Simulation summary

Formula, Symmetry, System, Functional, Remark, Result
TaPt₅, No. 189, -, DFT-r2SCAN, -, E_f -0.50 eV/atom
TaW2Ge, Ama2, -, N12, -, E_f -0.11 eV/atom
BaSrTiRuO₆, No. 216, "+4.5% [111] uniaxial strain, lateral dimensions fixed", r²SCAN+D3(BJ), -, DOS within ~0.2 eV of E_F 0.227 states/eV per atom; spin polarization P close to the Fermi level -100 %; highest spin moment of any atom 1.264 μB; strain-induced change in total energy 23.78 meV atom⁻¹; uniaxial tensile stress (negative in compression) 13.23 GPa
CrNi, No. 221, -, DFT-r2SCAN, -, mean atomic volume 12.3 Å3/atom
Ba₂CaUO₆, No. 225, -, DFT-r2SCAN, -, mean atomic volume 16.5 Å3/atom
PdPtCoTe₆, No. 149, -, MACE-MPA-0 (machine-learned potential), -, Voigt–Reuss–Hill shear modulus 20.01 GPa; Hill-averaged Young's modulus 52.83 GPa; C11 115.2 GPa; C12 51.47 GPa; C13 30.89 GPa; C33 44.86 GPa
ZrSSe, P63mc, on the lattice of SnSSe, rev-vdW-DF2, -, harmonic average of the effective mass of holes over crystal directions 0.683 mₑ; Voigt–Reuss–Hill shear modulus 21.21 GPa; Hill-averaged Young's modulus 52.65 GPa; C11 109.4 GPa; C12 21.28 GPa
LaCuSe, No. 129, -, DFT-PBEsol, -, DOS within ~0.2 eV of E_F 0.156 states/eV per atom
C18H4Cl4As4S4, P-1, -, RS-DDH, -, calculated E_g^dir 2.132 eV
RhMgIn₃, No. 221, -, PET-OMat-S (machine-learned potential), -, bulk modulus B_0 52 GPa
La₄SbP₂Te, No. 10, -, DFT-r2SCAN, -, mean bond length between the Te site and its 6 nearest neighbours 3.272 Å
MgLi₂SiS₄, No. 121, -, vdW-DF3-opt1, -, calculated E_g 3.19 eV
MoRuCo, No. 38, "(001) biaxial strain, ε = +1%", DFT (LDA), -, DOS within ~0.2 eV of E_F 1.055 states/eV per atom
TiVFeCo, No. 216, "(001) biaxial strain, ε = +1.6%", DFT-r2SCAN, doubtful, "DOS within ~0.2 eV of E_F 0.756 states/eV per atom; mean magnitude of the group velocity on the Fermi surface 2.749 10⁵ m/s; spin polarization P close to the Fermi level 54.96 %; highest spin moment of any atom 1.773 μB; strain-induced change in total energy 5.676 meV atom⁻¹; average in-plane normal stress (+ tensile, − compressive) 4.474 GPa"
AuCuIn₂, No. 156, -, r²SCAN+rVV10, doubtful: it includes the strain energy of another functional's geometry, E_f 0.07 eV/atom
CrAu₄, No. 87, parallel (FM) spin order, DFT-HSE06, -, net magnetic moment μ 0.85 μ_B/atom
Cs₂RbCoO₆, No. 225, -, PET-OMat-S (machine-learned potential), without LO-TO splitting, highest optical phonon frequency at Γ 592 cm⁻¹
Ta5Os, Cmmm, -, MACE-MPA-0 (machine-learned potential), -, bulk modulus B_0 266 GPa
stannite Cu₂CdSnSe₄, No. 121, shear strain of +2.25% between the [100] and [001] directions, DFT-r2SCAN, -, strain-induced change in total energy 1.147 meV atom⁻¹; shearing stress (τ) 0.673 GPa
InGa7Te2Se6, P3m1, +1.6% biaxial strain in the (0001) plane, r²SCAN+D3(BJ), -, mean atomic volume 27.1 Å3/atom
ordered Ca₃Sn₀.₅Si₀.₅O, No. 123, "(110) biaxial strain, ε = +2.4%", SevenNet-l3i5 (machine-learned potential), -, "strain-induced change in total energy 7.739 meV atom⁻¹; average in-plane normal stress (+ tensile, − compressive) 2.234 GPa"
L12 PtCu₃, -, uniaxial [110] strain of -1.5%, DFT-HSE06, -, mean atomic volume 12.8 Å3/atom
CaZnAsI, No. 166, shear strain of +1.8% between the [1-100] and [0001] directions, SOGGA, -, average electron effective mass 0.13 mₑ
InSe, -, nanosheet, DFT-PBEsol, -, harmonic average of the effective mass of holes over crystal directions 3.891 mₑ